Computed values

a Janus monolayer of SnS-type SiGeSe₂ with the SiSe half above and the GeSe half below (second-lowest form kept from a search in a 2×2 cell, on the polar form's lattice, space group P1) was studied in r²SCAN+rVV10 (remark: not checked against measurements; only roughly relaxed, and may have returned to the polar or another known form), where its magnitude of the vacuum-level offset between its two sides equals 0.15 V and its geometric thickness (between the outermost planes of atomic centers) equals 3.36 Å.
Within r²SCAN+rVV10, an α-In₂Se₃-type monolayer of AlGaSeTe₂ with Te-Al-Se-Ga-Te stacking from the bottom (the polar form is the one with its fourfold metal below, lowest form kept from a search in a 2×2 cell, on the polar form's lattice, space group Cm) (remark: not checked against measurements; the polar form is unstable; only roughly relaxed, and may have returned to the polar or another known form) is found to have a magnitude of the vacuum-level offset between its two sides of 0.66 V and a geometric thickness (between the outermost planes of atomic centers) of 6.90 Å.